First-principles data

SnNi2La2 (P4/mbm, No. 127) was studied in PET-OMat-S (machine-learned potential), where its lowest zone-centre optic mode frequency (negative when imaginary) equals 36.10 cm^-1.

Within PET-MAD-S 1.6+D3(BJ) (machine-learned potential), Ga2In2BAs5 (I-4m2, No. 119) is found to have a lowest zone-centre optic mode frequency (negative when imaginary) of 47.56 cm^-1.

GaPdSc (P-62m, No. 189) was studied in PET-OMat-S (machine-learned potential), where its lowest zone-centre optic mode frequency (negative when imaginary) equals 96.43 cm^-1.

Ga2AuSc3 (P4/mmm, No. 123) was studied in SOGGA, where its lowest zone-centre optic mode frequency (negative when imaginary) equals 74.54 cm^-1.

Within vdW-DF2, CuFrF3 (I4/mcm, No. 140) is found to have a lowest zone-centre optic mode frequency (negative when imaginary) of 51.12 cm^-1.

Within PET-OMAD-S (machine-learned potential), Cu2RhSc (I4/mmm, No. 139) is found to have a lowest zone-centre optic mode frequency (negative when imaginary) of 140.9 cm^-1.

Within MACE-MPA-0 (machine-learned potential), Ni2Nb (I4/mmm, No. 139) is found to have a lowest zone-centre optic mode frequency (negative when imaginary) of 161.9 cm^-1.

Within MACE-MPA-0 (machine-learned potential), IrRhZnSn (F-43m) is found to have a lowest zone-centre optic mode frequency (negative when imaginary) of 137.7 cm^-1.

Sn4AgMg5 (P4/mmm, No. 123) was studied in GGA-PBEsol, where its lowest zone-centre optic mode frequency (negative when imaginary) equals 26.23 cm^-1.

Within MACE-MPA-0 (machine-learned potential), Zr2Ti3C2N3 (C2/m, No. 12) is found to have a lowest zone-centre optic mode frequency (negative when imaginary) of 134.7 cm^-1.

Within SevenNet-l3i5 (machine-learned potential), PtY5S4 (I4/mmm, No. 139) is found to have a lowest zone-centre optic mode frequency (negative when imaginary) of 36.61 cm^-1.

Within GGA-PBEsol, Pt2MnSc (I4/mmm, No. 139) is found to have a lowest zone-centre optic mode frequency (negative when imaginary) of 97.43 cm^-1.

Bi2SnAu (Pmmn, No. 59) was studied in GGA-PBEsol, where its lowest zone-centre optic mode frequency (negative when imaginary) equals 10.31 cm^-1.

Within WC, Hg2Cd2MgSe5 (I-4m2, No. 119) is found to have a lowest zone-centre optic mode frequency (negative when imaginary) of 17.50 cm^-1.

Within rVV10, Ta2PtSe6 (C2/m, No. 12) is found to have a lowest zone-centre optic mode frequency (negative when imaginary) of 44.31 cm^-1.

Within PET-OMat-S (machine-learned potential), Au2Pd3Ca (R-3m, No. 166) is found to have a lowest zone-centre optic mode frequency (negative when imaginary) of 62.43 cm^-1.

Within GGA-PBEsol, Cr2Ti2CN3 (R-3m, No. 166) is found to have a lowest zone-centre optic mode frequency (negative when imaginary) of 108.0 cm^-1.

Zr2PS2 (R-3m, No. 166) was studied in BEEF-vdW, where its lowest zone-centre optic mode frequency (negative when imaginary) equals 94.45 cm^-1.

Within Stillinger-Weber (force field), Zn5Se3Te2 (R3m, No. 160) is found to have a lowest zone-centre optic mode frequency (negative when imaginary) of 38.12 cm^-1.

Within PET-OMat-S (machine-learned potential), AgKCsSb (Ama2, No. 40) is found to have a lowest zone-centre optic mode frequency (negative when imaginary) of 37.37 cm^-1.

SnHf4C2Se (P-6m2, No. 187) was studied in GGA-PBEsol, where its lowest zone-centre optic mode frequency (negative when imaginary) equals 63.91 cm^-1.

Co4RhIr3 (R3m, No. 160) was studied in PET-OMat-S (machine-learned potential), where its lowest zone-centre optic mode frequency (negative when imaginary) equals 50.82 cm^-1.

Bi2ZnCaBa (Cmc21, No. 36) was studied in PET-OMat-S (machine-learned potential), where its lowest zone-centre optic mode frequency (negative when imaginary) equals 40.04 cm^-1.

Hf5Ru4In (P4/mmm) was studied in PET-OMat-S (machine-learned potential), where its lowest zone-centre optic mode frequency (negative when imaginary) equals 40.03 cm^-1.

Al2Ni2CoTi (Cmmm, No. 65) was studied in EAM (force field), where its lowest zone-centre optic mode frequency (negative when imaginary) equals -68.20 cm^-1.

PdCs2S2 (Immm, No. 71) was studied in GGA-PBEsol, where its lowest zone-centre optic mode frequency (negative when imaginary) equals 46.66 cm^-1.

Within EAM (force field), PtTa5 (Cmmm, No. 65) is found to have a lowest zone-centre optic mode frequency (negative when imaginary) of 56.93 cm^-1.

Sn2Ca6O (P-3m1, No. 164) was studied in MACE-MPA-0 (machine-learned potential), where its lowest zone-centre optic mode frequency (negative when imaginary) equals 61.61 cm^-1.

Within MACE-MPA-0 (machine-learned potential), CuZr4C2N (R-3m, No. 166) is found to have a lowest zone-centre optic mode frequency (negative when imaginary) of 85.50 cm^-1.

Within SevenNet-l3i5 (machine-learned potential), Ag2Cu3In (Cm) is found to have a lowest zone-centre optic mode frequency (negative when imaginary) of 44.19 cm^-1.

ZnSn2O3 (Pmmn, No. 59) was studied in MACE-MPA-0+D3(BJ) (machine-learned potential), where its lowest zone-centre optic mode frequency (negative when imaginary) equals 32.71 cm^-1.

Zn3Hg2Se2Te3 (R3m, No. 160) was studied in GGA-PBEsol, where its lowest zone-centre optic mode frequency (negative when imaginary) equals 19.87 cm^-1.